* LiAgF4 (P2_1/c, No. 14), (001) slab, 8.1 Å thick: r2SCAN meta-GGA electron affinity χ 7.72 eV
* HfWNi4 (C2/m, No. 12): DFT (PBE) density of states within about 0.2 eV of the Fermi energy 0.482 states/eV per atom
* theta-tantalum nitride (P-6m2, No. 187), (11-20) slab, 8.8 Å thick: DFT (PBE) density of states within about 0.2 eV of the Fermi energy 0.502 states/eV per atom
* ordered Mg0.5Zn0.5F2 (I4_1md, No. 109): DFT (PBEsol) formation enthalpy -2.91 eV per atom
* Ga2Al2Se3S3 (Cm): DFT (PBE) computed band gap Eg 0.82 eV
* NbVO5 (Pmn2_1, No. 31), (100) slab, 5.6 Å thick: SevenNet-l3i5 (machine-learned potential) specific surface energy 0.41 J/m2
* stannite Cu2CdGeSe4 (I-42m), (100) surface, 14.3 Å film: HSE06 hybrid DFT VBM depth below vacuum 6.16 eV
* NiIn2 (Fm-3m, No. 225), neutral vacancy on the In sublattice (V_In), 24-site supercell: optB88-vdW density of states within about 0.4 eV of the Fermi energy 0.468 states/eV per atom
* HfZr2W3N6 (P3, No. 143): MS2 V/N 11.5 Å3/atom
* Be2Cr (P6_3/mmc, No. 194): MACE-MPA-0 (machine-learned potential) formation enthalpy -0.23 eV per atom
* Cs2RbTaO8 (I-42m, No. 121): DFT-LDA arithmetic mean of the Voigt and Reuss shear moduli 12.95 GPa, VRH Young's modulus 35.07 GPa, second-order elastic constant C11 83.86 GPa, second-order elastic constant C12 27.87 GPa, second-order elastic constant C13 21.12 GPa, second-order elastic constant C33 58.78 GPa
* 2H-molybdenum disulfide, Fe dopant on a Mo site (Fe_Mo), (0001)-oriented, in-plane biaxial strain of +1%, 1 of 8 sites doped: DFT-LDA total magnetization of the cell 2 μB, largest local spin magnetic moment μ_spin 1.656 μB